DFT results

| Formula | System | Functional | Remark | Occupied H single-particle level referenced to the conduction band edge, charge -1 [eV] |
|---|---|---|---|---|
| hydrogen interstitial (H_i) in amorphous In-W oxide with In:W = 5:1 | mean over sites | DD-PBE0 | a learned potential made the glass; leaves out levels buried in the valence band, so may be too shallow | -3.26 |
| hydrogen interstitial (H_i) in amorphous In-Mg oxide with In:Mg = 5:1 | mean over sites | HISS | a learned potential made the glass; leaves out levels buried in the valence band, so may be too shallow | -2.41 |
| hydrogen interstitial (H_i) in amorphous Sn-Zn oxide with Sn:Zn = 2:1 | mean over 4 sites with 1 Sn + 1 Zn around the site | HSE06 hybrid DFT | a learned potential made the glass; probably too shallow; leaves out levels buried in the valence band | -1.78 |